DFT results

Formula, System, Theory, Remark, Si 2p core-level shift relative to the perfect crystal [eV], Final-state contribution to the Si 2p core-level shift relative to the perfect crystal [eV]
diamond cubic Si, "Hᵢ-Pt_Si, charge +1, atom: Si with 1 H at 1.75 Å, 3 Si at 2.32 to 2.37 Å and 1 Pt at 2.42 Å, 1.8 Å from the defect", r2SCAN ΔSCF, "such values missed their lab check; one k-point can split like atoms by about 0.3 eV; the frozen core may make Si's shifts 10 to 20% too large; less sure, as charge may have moved towards the hole", 0.68, -0.07